Computed values

CaMnF6 (Fm-3m), Fe substituting for Mn, 1 in 4 by HLE17 → net spin moment of the cell 13 μB, largest spin moment on one atom 3.550 μB